Simulation summary

When YIrC (P4_2/mmc) is calculated with DFT-r2SCAN, the mean Bader charge on yttrium atoms is 1.90 e, the mean Bader charge on iridium atoms is -0.51 e and the mean Bader charge on carbon atoms is -1.39 e.
When RhPt4In (C2/m) is calculated with DFT-r2SCAN, the mean Bader charge on rhodium atoms is 0.09 e, the mean Bader charge on platinum atoms is -0.30 e and the mean Bader charge on indium atoms is 1.10 e.
We ran r2SCAN+rVV10 on niobium disulfide (NbS2) (R-3m) and found that its mean Bader charge on niobium atoms is 1.83 e and its mean Bader charge on sulfur atoms is -0.91 e.
We ran r2SCAN+rVV10 on CuZn2AlTe4 (I-42m) and found that its mean Bader charge on copper atoms is 0.22 e, its mean Bader charge on zinc atoms is 0.58 e, its mean Bader charge on aluminum atoms is 1.99 e and its mean Bader charge on tellurium atoms is -0.84 e.
When Mg2CuZn (Cmcm) is calculated with DFT-r2SCAN, the mean Bader charge on magnesium atoms is 1.50 e, the mean Bader charge on copper atoms is -1.00 e and the mean Bader charge on zinc atoms is -2.00 e.
We ran r2SCAN+rVV10 on germanium monosulfide (GeS) (R3m) and found that its mean Bader charge on germanium atoms is 0.86 e and its mean Bader charge on sulfur atoms is -0.86 e.
We ran DFT-r2SCAN on Mn13Si3 (P4mm) and found that its mean Bader charge on manganese atoms is 0.15 e and its mean Bader charge on silicon atoms is -0.66 e.
We ran DFT-r2SCAN on LaPdCrO6 (P-31c) and found that its mean Bader charge on lanthanum atoms is 2.30 e, its mean Bader charge on palladium atoms is 1.56 e, its mean Bader charge on chromium atoms is 2.19 e and its mean Bader charge on oxygen atoms is -1.01 e.